r2SCAN+rVV10 predicts that the rutile modification of TiO2 ((101) film strained 25% of the way to the lattice of WO2, space group P1, the ideal rutile cell's axes) (remark: not checked against measurements; its symmetry isn't settled; undoped rutile TiO2 comes out much too soft) has an average polar displacement of Ti along a of 0.000 Å, a b component of the average Ti polar displacement of 0.000 Å, an average c-axis polar displacement of titanium atoms of 0.000 Å and an ionic polarisation using formal charges of 0.1 μC cm⁻². PBEsol predicts that rutile TiO2 with 1 Al for Ti and 1 interstitial H in 8 formula units (lowest arrangement found, (110) film clamped to the lattice of SnO2, space group P1, the ideal rutile cell's axes a ≤ b) (remark: not checked against measurements; undoped rutile TiO2 comes out much too soft; includes local shifts around the defects) has an average polar displacement of Ti along a of 0.061 Å, a b component of the average Ti polar displacement of 0.048 Å and an average c-axis polar displacement of titanium atoms of 0.100 Å. PBEsol predicts that rutile TiO2 with 2 Al for Ti and 1 O vacancy in 16 formula units (lowest arrangement found, (100) film clamped to the lattice of RuO2, space group P1, the ideal rutile cell's axes) (remark: not checked against measurements; the rutile cell can't hold a distortion that may lower it; undoped rutile TiO2 comes out much too soft; includes local shifts around the defects) has an average polar displacement of Ti along a of 0.044 Å, a b component of the average Ti polar displacement of 0.042 Å and an average c-axis polar displacement of titanium atoms of 0.119 Å. PBEsol predicts that an anatase TiO2 supercell of 8 formula units with 3 Ga and 3 Ta substituting for Ti (one quasi-random cell, stress-free, space group P1, the ideal anatase cell's axes a ≤ b) (remark: not checked against measurements; includes local shifts around the defects) has an average polar displacement of Ti along a of 0.039 Å, a b component of the average Ti polar displacement of 0.074 Å, an average c-axis polar displacement of titanium atoms of 0.056 Å and an ionic polarisation using formal charges of 8.7 μC cm⁻². PBEsol predicts that rutile TiO2 with 1 Hf for Ti in 8 formula units ((110) film clamped to the lattice of RuO2, space group P1, the ideal rutile cell's axes a ≤ b) (remark: not checked against measurements; functionals disagree on how polar it is; for one orientation of the dopants; undoped rutile TiO2 comes out much too soft; includes local shifts around the defects) has an average polar displacement of Ti along a of 0.023 Å, a b component of the average Ti polar displacement of 0.007 Å and an average c-axis polar displacement of titanium atoms of 0.049 Å. PBEsol gives Zr-doped SrTiO3 perovskite (1 Zr replacing Ti per 4 f.u.) ((001) film clamped to the lattice of SrMoO3, space group P1, pseudocubic axes a ≤ b) (remark: not checked against measurements; for one orientation of the dopants; omits the quantum motion that keeps real SrTiO3 non-polar; includes local shifts around the defects) an average polar displacement of Ti along a of 0.070 Å, a b component of the average Ti polar displacement of 0.068 Å and an average c-axis polar displacement of titanium atoms of 0.090 Å. LDA gives perovskite-phase SrTiO3 with Al occupying 1 of the Ti sites and F occupying 1 of the O sites in 8 formula units (lowest arrangement found, stress-free, space group P1, pseudocubic axes a ≤ b ≤ c) (remark: not checked against measurements; omits the quantum motion that keeps real SrTiO3 non-polar; includes local shifts around the defects) an average polar displacement of Ti along a of 0.003 Å, a b component of the average Ti polar displacement of 0.004 Å and an average c-axis polar displacement of titanium atoms of 0.057 Å. PBEsol gives perovskite BaTiO3 ((111) film at 0% biaxial strain, space group Cm, pseudocubic axes a ≤ b ≤ c) (remark: not checked against measurements; functionals give different space groups) an average polar displacement of Ti along a of 0.091 Å, a b component of the average Ti polar displacement of 0.106 Å and an average c-axis polar displacement of titanium atoms of 0.106 Å. PBEsol gives rutile-type TiO2 with 1 Al on the Ti sublattice and 1 F on the O sublattice per 8-formula-unit cell (lowest arrangement found, (101) film clamped to the lattice of MoO2, space group P1, the ideal rutile cell's axes) (remark: not checked against measurements; functionals disagree on how polar it is; for one orientation of the dopants; undoped rutile TiO2 comes out much too soft; includes local shifts around the defects) an average polar displacement of Ti along a of 0.022 Å, a b component of the average Ti polar displacement of 0.081 Å and an average c-axis polar displacement of titanium atoms of 0.056 Å. LDA gives rutile TiO2 with 1 Ti replaced by Al and 1 by Ta in a supercell of 8 formula units (lowest arrangement found, (110) film clamped to the lattice of MoO2, space group Cm, the ideal rutile cell's axes a ≤ b) (remark: not checked against measurements; for one orientation of the dopants; undoped rutile TiO2 comes out much too soft; includes local shifts around the defects) an average polar displacement of Ti along a of 0.003 Å, a b component of the average Ti polar displacement of 0.003 Å and an average c-axis polar displacement of titanium atoms of 0.021 Å. PBEsol gives rutile TiO2 with 1 Ba for Ti and 2 Ta for Ti in 8 formula units (lowest arrangement found, stress-free, space group Cm, the ideal rutile cell's axes a ≤ b) (remark: not checked against measurements; the rutile cell is probably only metastable; the rutile cell is partly reconstructed; undoped rutile TiO2 comes out much too soft; includes local shifts around the defects) an average polar displacement of Ti along a of 0.121 Å, a b component of the average Ti polar displacement of 0.121 Å, an average c-axis polar displacement of titanium atoms of 0.088 Å and an ionic polarisation using formal charges of 29.3 μC cm⁻². PBEsol gives Mg-doped rutile TiO2 with 1 Mg replacing Ti and 1 O vacancy per 16 formula units (lowest arrangement found, stress-free, space group Cm, the ideal rutile cell's axes a ≤ b) (remark: not checked against measurements; undoped rutile TiO2 comes out much too soft; includes local shifts around the defects) an average polar displacement of Ti along a of 0.022 Å, a b component of the average Ti polar displacement of 0.022 Å and an average c-axis polar displacement of titanium atoms of 0.068 Å. PBEsol predicts that Al-doped rutile TiO2 with 2 Al replacing Ti and 1 O vacancy per 24 formula units (lowest arrangement found, stress-free, space group Cm, the ideal rutile cell's axes a ≤ b) (remark: not checked against measurements; functionals disagree on whether it's polar; undoped rutile TiO2 comes out much too soft; includes local shifts around the defects) has an average polar displacement of Ti along a of 0.010 Å, a b component of the average Ti polar displacement of 0.010 Å and an average c-axis polar displacement of titanium atoms of 0.011 Å. PBEsol predicts that anatase TiO2:Pb (1 Pb replacing Ti, 1 O vacancy, 12-formula-unit cell) (lowest arrangement found, stress-free, space group P1, the ideal anatase cell's axes a ≤ b) (remark: not checked against measurements; the anatase cell is partly reconstructed; includes local shifts around the defects) has an average polar displacement of Ti along a of 0.049 Å, a b component of the average Ti polar displacement of 0.001 Å, an average c-axis polar displacement of titanium atoms of 0.045 Å and an ionic polarisation using formal charges of 11.8 μC cm⁻². PBEsol predicts that a periodic (110) heterostructure of alternating SrTiO3 and BaTiO3 perovskite layers (1 and 3 cation planes in turn, stress-free, space group Pm, pseudocubic axes a ≤ b) (remark: not checked against measurements; omits the quantum motion that keeps real SrTiO3 non-polar) has an average polar displacement of Ti along a of 0.096 Å, a b component of the average Ti polar displacement of 0.096 Å and an average c-axis polar displacement of titanium atoms of 0.078 Å. PBEsol predicts that Sn-doped BaTiO3 perovskite (4 Sn replacing Ti per 8 f.u.) (one quasi-random cell, stress-free, space group Cc, pseudocubic axes a ≤ b ≤ c) (remark: not checked against measurements; includes local shifts around the defects) has an average polar displacement of Ti along a of 0.062 Å, a b component of the average Ti polar displacement of 0.074 Å and an average c-axis polar displacement of titanium atoms of 0.074 Å.